Within HSE, a silicon atom occupying an aluminum lattice site complexed with a magnesium atom occupying an aluminum lattice site in wurtzite AlN (charge +1, spin 1/2, about C1 symmetry, nucleus: Al with 4 N at 1.89 to 1.90 Å, 2.87 Å from the atom with the most spin) (remark: rough, as it's sensitive to the k-mesh; the isotropic part lacks core polarization) is found to have a smallest-magnitude principal value of the ²⁷Al hyperfine tensor of 8.35 MHz, an intermediate-magnitude principal component of A(²⁷Al) of 8.35 MHz and a largest-magnitude principal component of A(²⁷Al) of 9.66 MHz.
Within HSE, a gallium atom occupying an aluminum lattice site complexed with a carbon atom occupying an aluminum lattice site in sapphire (Al$_2$O$_3$) (charge +2, spin 1/2, about C1 symmetry, nucleus: Al with 6 O at 1.83 to 1.97 Å, 1.86 Å from the atom with the most spin) (remark: the isotropic part lacks core polarization) is found to have a smallest-magnitude principal value of the ²⁷Al hyperfine tensor of -24.4 MHz, an intermediate-magnitude principal component of A(²⁷Al) of -27.6 MHz and a largest-magnitude principal component of A(²⁷Al) of -28.4 MHz.